Calculations on a Cl_N center in V3Ga2N (P4132) (site fraction 1/4) with r2SCAN yield a DOS near EF (about ±0.4 eV) of 0.662 states/eV per atom.

With HISS, we obtain for PtPd3Te8 (C2/m) a DOS near EF (about ±0.4 eV) of 0.337 states/eV per atom.

With r²SCAN+rVV10, we obtain for ZnC (P63/mmc) a DOS near EF (about ±0.4 eV) of 0.137 states/eV per atom.

With r²SCAN-L, we obtain for a Sb_Te center (site 2 of 2) in Pt3Se4Te2 (R3) (site fraction 1/8) a DOS near EF (about ±0.4 eV) of 0.284 states/eV per atom.